Simulation summary

Within r2SCAN, Fe substituting for Ru (next to 7 Ru and 6 Si) in Ru5Si3 [Pbam] (1 in 20) is found to have a DOS near EF (about ±0.4 eV) of 0.617 states/eV per atom, a spin polarization ratio near the Fermi energy of -1.90 %, a total spin moment ms of the cell of 3.251 Bohr magnetons and a largest on-site spin moment of 2.863 Bohr magnetons.
Fe4PtPd [F-43m] was studied in MS1, where its DOS near EF (about ±0.4 eV) equals 0.624 states/eV per atom, its spin polarization ratio near the Fermi energy equals 6.51 % and its largest on-site spin moment equals 2.459 Bohr magnetons.
Within r2SCAN, Li2MgNi3H9 [P-3m1] is found to have a DOS near EF (about ±0.4 eV) of 0.133 states/eV per atom and an energy relative to the composition-weighted average of LiNiH3 and MgNiH3 in their Pm-3m forms of -24.37 meV per atom.
Within r2SCAN+SOC, a substitutional tin impurity at the thallium site (SnTl) in Li3Tl [Fm-3m] (on 1 of 8 sublattice sites) is found to have a DOS near EF (about ±0.4 eV) of 0.364 states/eV per atom.